DFT results

| Formula | Symmetry | Method | Remark | Result |
|---|---|---|---|---|
| bismuth selenoiodide (BiSeI) | #156 | DD-RSH-CAM with spin-orbit coupling | - | calculated bandgap difference (lowest direct − fundamental, DD-RSH-CAM) 0.00 eV |
| Li3Be2V2F13 | #149 | r2SCAN | - | formation enthalpy -3.26 eV per atom |
| Pb2Tm2Te3S2 | #166 | r2SCAN | 4f moments left out | net magnetization 0.00 μB per atom |
| mercury(II) bromide iodide (HgIBr) | #4 | r²SCAN+D4 | - | theoretical density 6.09 g/cm3; energy relative to the most stable decomposition products 8 meV/atom |